Calculated properties

Within DFT-LDA, ordered In0.25Al0.5Ga0.25Sb (I-4, No. 82) is found to have a volume per atom of 29.7 Å³ per atom.